Simulation summary

Calculations on AlCl3 precursor or reactant on an unpassivated monoclinic HfO2(-111) surface (coverage 0.76 per nm², intact) with r²SCAN+rVV10 yield a shortest Cl-Hf bond length between adsorbate and surface of 2.75 angstrom, a shortest Al-O bond length between adsorbate and surface of 1.74 angstrom and a largest Δr(Al–Cl) upon adsorption of 0.142 angstrom.
With r²SCAN-D4//ωB97X-D3(BJ), we obtain for the gas-phase ion-pair formation e⁻ + MoO2(OMe) → MoO2⁻ + OCH3⁺ (rearranged) + e⁻ (remark: not checked against measurements) a thermodynamic threshold (T = 0 K) of 9.82 eV.
With DD-r²SCAN, we obtain for substitutional cobalt on the germanium site in rutile GeO2 (in its lowest form at each charge) (remark: not checked against measurements) a minimum principal component of the elastic dipole tensor, charge state -1, Fermi level at the valence band maximum (positive for expansion) of -0.8 eV, a second-largest principal value of the elastic dipole tensor P_ij at q = -1 with the Fermi level at the valence band edge (positive sign for expansion) of 1.2 eV and a maximum eigenvalue of the elastic dipole tensor P_ij for q = -1 and E_F = E_VBM (positive = expansive) of 3.2 eV.
Calculations on the reaction RuO4 → RuO3* + O* at a full inhibitor layer of N,N-dimethylaniline (bound by PhNMe2 → C8H10N* + ½ H2; 2.2 per nm²) on bare TiN(100) (1.78 nm² cell) with r²SCAN+rVV10 (remark: not checked against measurements; an unconfirmed saddle; its electronic state is in doubt) yield an apparent barrier (transition state vs. separated reactants) of -5.62 eV and a TS energy on the inhibited surface relative to that on the uninhibited surface, each at its best site of 1.36 eV.
With r²SCAN ΔSCF on r²SCAN+rVV10 geometries, we obtain for a C atom (bonded to 3 H and N; one of 2 alike) of intact adsorbed HNMe2 on F-terminated amorphous Al2O3 (7.2 F nm⁻²) (coverage 0.90 per nm²) (remark: not checked against measurements; one small patch, and a learned potential made the glass; the surface is metastable, as it has a lower form) a core-level C 1s binding-energy shift (relative to C bonded to 3 H and N in gaseous HNMe2) of 1.05 eV, an initial-state part of the C 1s shift (relative to C bonded to 3 H and N in gaseous HNMe2) of 1.93 eV and a final-state (screening) part of the C 1s shift (relative to C bonded to 3 H and N in gaseous HNMe2) of -0.88 eV.
With PBEsol on HSE06 geometries, we obtain for an oxygen divacancy (V(O)–V(O)) in A-type La2O3 (charge -3, spin 3/2, on the O site with 4 La at a mean 2.39 Å and the O site with 4 La at a mean 2.39 Å, about C2h symmetry, nucleus: La with 6 O at 2.37 to 2.84 Å, 3.72 Å from the atom with the most spin, mean of 4 alike) (remark: hardly checked against measurements for such a metal; the ground state is unsure; the orbital term is left out, and may be large; the isotropic part lacks core polarization) a ¹³⁹La isotropic hyperfine coupling constant of 20.6 MHz and an anisotropic ¹³⁹La hyperfine coupling constant b (A∥ = a + 2b) of -2.99 MHz.
With LAK on r²SCAN geometries, we obtain for a Ga atom (bonded to 4 O; 3.98 Å from the defect) at interstitial H (charge +1; as a hydroxyl; nearest metals Ga at 2.2 Å, Ga at 2.3 Å, Ga at 2.6 Å, Ga at 2.8 Å and Ga at 3.4 Å) in amorphous gallium zinc oxide with an atomic Ga:Zn ratio of 2:1 (remark: such values missed their lab check; a learned potential made the glass) a gallium-71 quadrupolar coupling C_Q of -10.4 MHz.
With RPBE//r²SCAN+rVV10, we obtain for the etch step *SnF + HCl(g) → *SnF-Cl + H (on 1 F) (HCl splitting its H-Cl bond) on rutile SnO2(110) after surface fluorination to a terminal F coverage of 4.7/nm² and a bridging F coverage of 4.7/nm² (1.29 nm² cell) (remark: not checked against measurements; sensitive to the slab's thickness) an E_ads before reaction (negative = bound) of 0.02 eV.
Calculations on an In atom (neighbours O at 2.15, 2.15, 2.22, 2.33 and 2.44 Å; H at 1.91 Å; nearest metal Zn at 3.16 Å; 1.91 Å from the defect) at interstitial H (charge -1; as H on metal; nearest metals In at 1.9 Å, In at 2.1 Å, In at 3.6 Å, In at 3.7 Å and In at 3.8 Å) in amorphous indium zinc oxide with an atomic In:Zn ratio of 2:1 with LAK ΔSCF on r²SCAN geometries (remark: not checked against measurements; a learned potential made the glass; usually not the lowest form at this charge; without the cell's charged background, about 0.2 eV higher per unit of positive charge) yield a XPS chemical shift ΔE_b of the In 3d level relative to its mean in the defect-free film of 0.00 eV.
Calculations on methoxo(methyl)bis(methylcyclopentadienyl)hafnium adsorbed on a full inhibitor layer of acetic acid (bound by AcOH → C2H3O2* + ½ H2; 6.7 per nm²) on Cu (111), bare (1.48 nm² cell) with r²SCAN+rVV10 yield a shortest distance from the molecule's O to an inhibitor's H of 2.62 angstrom, a vertical distance of the precursor's Hf above the undisturbed layer's highest heavy atom of 3.9 angstrom and an adsorbate net charge from Bader analysis of 0.00 e.
Calculations on nitrogen substituting for oxygen in amorphous indium gallium oxide with In:Ga = 3:1 (at an O site originally bonded to Ga at 1.97 Å, In at 2.12 Å, In at 2.19 Å, In at 2.32 Å) with r2SCAN meta-GGA (remark: a learned potential made the glass; not checked against measurements, and a related check on crystals missed; a single hole may be bound too weakly; one site in one model) yield an effective U parameter (correlation energy) of 0.34 eV.
With DD-r²SCAN, we obtain for substitutional palladium on the zinc site in B4 ZnO (net spin 2 μB at charge 0 and 1 μB at charge -1) (remark: such barriers missed their lab check, and real ones can be far lower) a ΔE_b for electron capture, q = 0 (classical, from potential energy curves along the configuration coordinate) of 0.11 eV, a nonradiative electron capture barrier in the Marcus approximation, charge state 0 before capture of 0.10 eV and a Marcus hole-capture barrier, q = -1 of 0.80 eV.
Calculations on a surface O atom (bonded to 3 Mo, and to B of the adsorbate; 0.2 Å above the adsorbate-free surface's top heavy atom; one of 2 alike) beside reacted B2H6 (split into B2H5 (on Mo and O) and H (on Mo)) on half-monolayer (2×1) phase of O in triply coordinated sites on Mo(110) (coverage 0.89 per nm²) with r²SCAN ΔSCF on r²SCAN+rVV10 geometries (remark: its lab check passed, but had no case like this; other products may be lower) yield an O 1s core-level binding energy relative to E_F (calibrated against one experimental peak) of 531.42 eV.
With rev-vdW-DF2, we obtain for gaseous Ru(C9H12)(C10H8) (C9H12 has SMILES C1=CC2CC=CC(C1)C2, C10H8 has SMILES c1ccc2ccccc2c1) (from the crystal with space group P-1, 2 formula units per primitive cell) a dipole moment of 1.20 D, a lowest harmonic vibrational frequency of 47 cm-1 and an average length of the Ru–C bonds of 2.223 angstrom.
With r2SCAN meta-GGA, we obtain for Ta (Im-3m, cubic) (in tension along [110], other stresses relaxed) a lowest vibrational frequency of a small supercell strained 7.5% in tension (rigid translations removed, imaginary shown as negative) of -0.17 THz.
With r²SCAN-D4//PBE0-D3(BJ), we obtain for the gas-phase reaction TiBr4 + SiH4 → TiHBr3 + SiH3Br (remark: not checked against measurements) a reaction enthalpy change, ΔH_rxn (298 K) of 107.6 kJ/mol.
Calculations on the reaction Co(tmeda)Cl2* + SiI3* → Co(tmeda)Cl* + SiClI3* on Si-terminated CoSi2(111) (tmeda: tetramethylethylenediamine) with r²SCAN+rVV10//rev-vdW-DF2 (remark: this method puts whole depositions too far uphill) yield a ΔE_rxn (species adsorbed separately) of 0.72 eV.
Calculations on the reaction HexSH → C6H13S* + H* (HexSH = hexanethiol) on Ru (0001), bare (1.01 nm² cell) with r²SCAN+rVV10 (remark: not checked against measurements) yield a reaction energy with the products still adsorbed, referenced to the separated reactants of -3.76 eV.
Calculations on a 180° domain wall of (010) orientation in ZrO2 in its polar orthorhombic Pca2_1 structure (with the tetragonal pattern reversed and the polar layers shifted by half a cell, at +1% biaxial strain across the polar axis) with r²SCAN+rVV10 yield a l_av(Zr), domain interior of 2.170 angstrom, a mean Zr bond length at the domain wall of 2.172 angstrom and an average Zr bond length in the activated state for wall propagation of 2.190 angstrom.
With HSE06-D3(BJ)//r²SCAN+rVV10, we obtain for the etch step *TiF2 + *O + HF(g) + HF(g) → *TiF2-F + *O-H + HF(g) (HF splitting its H-F bond over TiF2 and O, with a second HF as the proton's relay) on fluorinated rutile TiO2(110), with 5.2 terminal F and 5.2 bridging F per nm² (at a site where one Ti atom starts bonded to O at 1.86, O at 1.90, O at 1.90, O at 2.02, F at 1.97, F at 1.97 Å, 1.15 nm² cell) (remark: not checked against measurements; a better way to the gas may need less; sensitive to the slab's thickness; the surface is metastable, as it has a lower form) an overall energy barrier, desorption included (largest energy rise from any state to any later state) of 1.32 eV.
With r²SCAN+rVV10//rev-vdW-DF2, we obtain for the (102) surface of RhSi (Pnma) (outer planes as cut: Si/Rh/Rh/Si at depths of 0.0/0.6/1.1/1.7 Å, axes: 5.6 × 3.1 × 6.4 Å) (remark: not checked against measurements) a surface energy σ of 2.9 J m⁻².
With ωB97M-V//ωB97X-D3(BJ), we obtain for the gas-phase dissociative ionization e⁻ + SiMe3(tBu) → SiMe3⁺ + tBu + 2 e⁻ (remark: not checked against measurements) a thermodynamic threshold (T = 0 K) of 9.65 eV.
Calculations on Li(i) migration in wurtzite AlN (P6_3mc, hexagonal) (path: the lowest for long-range travel along one line, charge +1) with r2SCAN meta-GGA (remark: not checked against measurements) yield a migration barrier E_m of 1.43 eV, a migration volume ΔV_m = ∂E_m/∂P of 1.7 Å³, a strain derivative of the migration barrier for biaxial strain in the (001) plane (tensile positive) of -100 meV/% and a strain derivative of the migration barrier for uniaxial stress along [100] (tensile strain positive) of -36 meV/%.
With HSE06 hybrid DFT, we obtain for a Si dangling bond (backed by three Si, a model of the Pb1 centre) near the interface of Si(001)/SiO2 interface (0.6 Å into the Si from interface 2, total charge +1, reaction: Si-H → bare Si + H in a nearby bond) (remark: one path at one site in one model; this method missed its lab check) an energy of the transition state relative to the neutral passivated site alone and a hole at the valence edge of Si of 2.41 eV and an energy of the final state relative to the neutral passivated site alone and a hole at the valence edge of Si of 1.73 eV.